We ran PBE+D3(BJ) on hexagonal AuGa$_{3}$ intermetallic (space group P6$_{3}$/mmc, no. 194) (remark: doubtful) and found that its density of states N(E) averaged over approximately E$_{F}$ ± 0.2 eV is 0.336 states/eV per atom.

When hexagonal SiC (space group P$\bar{6}$m2, no. 187) is calculated with WC, the density of states N(E) averaged over approximately E$_{F}$ ± 0.2 eV is 0.291 states/eV per atom and the average Fermi velocity is 10.68 10⁵ m/s.